{"formula": "orthorhombic In3Sr5", "sg": "Fmmm", "case": "substitutional Cd impurity at the In site (CdIn) (site 1 of 3), 1/12 substitution", "xc": "hybrid DFT (HSE06)", "energy of substitution [eV]": 0.57}
{"formula": "hexagonal AlPtU(10-10) slab", "sg": "P-62m", "case": "5.9 Å thick layer", "xc": "DFT (LDA)", "magnetic moment per atom [μB per atom]": 0.81}
{"formula": "A15 trivanadium silicide", "sg": "Pm-3n", "case": "substitutional As impurity at the Si site (As_Si), 1/8 substitution", "xc": "DFT (r2SCAN)", "electronic density of states near the Fermi level (within about 0.4 eV) [states/eV per atom]": 1.149}
{"formula": "ordered Mg0.5Zn0.5Te", "case": "(110)-oriented slab, around 11 angstroms thick, outermost tellurium swapped out for sulfur", "xc": "hybrid DFT (HSE06)", "calculated band gap Eg [eV]": 2.41}
{"formula": "BaTiO3", "sg": "C2221", "case": "Rb substituting for Ba (site 2 of 2), 1 in 6", "xc": "DFT (PBEsol)", "net spin magnetization integrated over the cell [μB]": 0.904, "maximum atom-resolved spin moment [μB]": 0.159}
{"formula": "monoclinic zirconium trisulphide", "sg": "P2_1/m", "case": "nanosheet, 2-layer-thick film", "xc": "DFT (LDA)", "calculated band gap Eg [eV]": 0.96, "lab value": "bulk ZrS3 (ZrSe3 type, P21/m): optical gap = 2.2 eV (optical absorption)"}
{"formula": "monoclinic Fe3Ni4PdPt4", "sg": "Pm", "case": "neutral C in an interstitial position (C_i), 24-atom cell, chemical potentials of the pure elements", "xc": "PET-OMat-S (machine-learned potential)", "E_form [eV]": 1.01}
{"formula": "cubic Hf6In2S(111) slab", "sg": "Fm-3m", "case": "21.0 Å thick layer", "xc": "HISS", "work function φ [eV]": 4.00}
{"formula": "cubic manganese fluorotitanate", "sg": "Fm-3m", "case": "substitutional O impurity at the F site (OF), 1/24 substitution", "xc": "r²SCAN+rVV10", "net spin magnetization integrated over the cell [μB]": 19, "maximum atom-resolved spin moment [μB]": 4.365}
{"formula": "tetragonal Sn2TmZn", "sg": "P4/nmm", "xc": "PBEsol+U", "electronic density of states near the Fermi level (within about 0.2 eV) [states/eV per atom]": 0.447, "spin polarisation near the Fermi level [%]": -5.30, "maximum atom-resolved spin moment [μB]": 1.056}
{"formula": "In4BiSb3O8", "sg": "R-3m", "xc": "DFT (PBEsol)", "bulk modulus K [GPa]": 127}
{"formula": "PdFe4Pt2", "sg": "Cm", "xc": "DFT (PBEsol)", "mean atomic volume [Å3/atom]": 13.1}